{"formula": "AuCuPdLi", "sg": "#129", "case": "treated as non-magnetic", "xc": "DFT-r2SCAN", "density [g/cm^3]": 11.14, "E_coh [eV atom⁻¹]": 3.56, "N(EF) [per eV per atom]": 0.24}